TaAlO₄ (C2/c, No. 15), at 3 GPa
functional: PBEsol
enthalpy relative to the P4̄m2 phase: -158.3 meV per atom

SiZrO₄ (Cmmm, No. 65), at 3 GPa
functional: PBEsol
enthalpy relative to the P4̄m2 phase: -251.1 meV per atom

BiSbO4 (P-1), at 5 GPa
functional: revTPSS
remark: doubtful: it includes the strain energy of another functional's geometry
enthalpy relative to the P4̄m2 phase: -277.1 meV per atom